gaseous BMe2(O2CH)⁺, doublet, cation of: (formato)dimethylborane by ωB97X-D3(BJ) => B-C distance (center to ligand) 1.658 Å, B-O distance (center to ligand) 1.530 Å, C-B-C angle 98 degrees, smallest C-B-O angle 118 degrees, largest C-B-O angle 119 degrees, O-B-O angle 85 degrees
gaseous BMe(OH)⁻, singlet, anion of: hydroxo(methyl)boron by ωB97X-D3(BJ) => B-C distance 1.612 Å, B-O distance 1.410 Å, C-B-O angle 109 degrees
exchange reaction B(CH₃)₃(g) + Zn(C₂H₅)₂(g) → B(CH₂CH₃)(CH₃)₂(g) + Zn(C₂H₅)(CH₃)(g) by ωB97X-D3(BJ) => B-C distance (reacting bond in the first reactant) 1.58 Å, B-C Mayer bond order (reacting bond in the first reactant) 1.19, Hirshfeld charge on the B in the first reactant 0.20 e, Zn-C distance (reacting bond in the second reactant) 1.96 Å, Zn-C Mayer bond order (reacting bond in the second reactant) 0.97, Hirshfeld charge on the Zn in the second reactant 0.48 e
post-reaction complex of the ligand exchange Pt(CH₃)₂(CO)₂ + BH₃ → PtH(CH₃)(CO)₂ + BH₂CH₃ in the gas phase, spin multiplicity 1 by ωB97X-D3(BJ) => B-C distance (bond that the reaction forms) 1.60 Å, B-C Mayer bond order (bond that the reaction forms) 1.15
gaseous BMe2Cl⁻, doublet, anion of: chlorodimethylborane by ωB97X-D3(BJ) (remark: the ion is at best metastable) => B-C distance (center to ligand) 1.601 Å, B-Cl distance 1.907 Å, C-B-C angle 118 degrees, C-B-Cl angle 111 degrees
gaseous BMeF⁺, singlet, cation of: fluoro(methyl)boron by ωB97X-D3(BJ) => B-C distance 1.488 Å, B-F distance 1.231 Å, C-B-F angle 180 degrees
gaseous BMe(OtBu), name: (tert-butoxo)(methyl)boron by ωB97X-D3(BJ) => B-C distance (center to ligand) 1.570 Å, B-O distance 1.336 Å, C-B-O angle 123 degrees
post-reaction complex of the ligand exchange Zn(CH₃)₂ + BH₃ → ZnH(CH₃) + BH₂CH₃ in the gas phase, spin multiplicity 1 by ωB97X-D3(BJ) => B-C distance (bond that the reaction forms) 1.60 Å, B-C Mayer bond order (bond that the reaction forms) 1.16
gaseous BMe2Cl, name: chlorodimethylborane by ωB97X-D3(BJ) => B-C distance (center to ligand) 1.564 Å, B-Cl distance 1.774 Å, C-B-C angle 124 degrees, C-B-Cl angle 118 degrees
gaseous BMe2(OSiMe3), name: dimethyl(trimethylsiloxy)borane by ωB97X-D3(BJ) => B-C distance (center to ligand) 1.587 Å, B-O distance 1.364 Å, C-B-C angle 121 degrees, smallest C-B-O angle 118 degrees, largest C-B-O angle 121 degrees
gaseous B(CF3)Cl2⁺, doublet, cation of: dichloro(trifluoromethyl)borane by ωB97X-D3(BJ) => B-C distance 2.134 Å, B-Cl distance (center to ligand) 1.651 Å, smallest C-B-Cl angle 106 degrees, largest C-B-Cl angle 107 degrees, Cl-B-Cl angle 147 degrees